bare Mo(110) surface, surface Mo atom (bonded to 10 Mo, and to 2 C of the adsorbate; 0.2 Å above the adsorbate-free surface's top heavy atom; one of 2 alike) beside intact adsorbed Cr(CO)6, coverage 0.89 × 10¹⁴ cm⁻²
functional: r2SCAN+rVV10
shortest Mo-Mo bond distance: 2.71 angstrom
length of the longest molybdenum–molybdenum bond: 3.23 angstrom
Mo(surface)-C(adsorbate) bond distance: 2.29 angstrom